Q: What does r²SCAN give for LiAc2InS5 (Cmc2_1)?
A: The volume is 23.7 Å³ per atom.

Q: What does r²SCAN give for CaPtIn2 (Cmcm)?
A: The interband ε2 (3 eV) is 13 and the interband ε2 (5 eV) is 4.8.

Q: What does HSE give for Rb3CmF8 (I4/mmm)?
A: The theoretical band gap is 1.12 eV.

Q: What does r²SCAN give for Rh4PdPt8 (C2/m)?
A: The sizes of spin moments (with spin-orbit coupling, Rh) is 0.81 μB, the sizes of spin moments (with spin-orbit coupling, Pd) is 0.25 μB, the sizes of spin moments (with spin-orbit coupling, Pt) is 0.29 μB and the net spin moment (with spin-orbit coupling) is 5.62 μB per formula unit.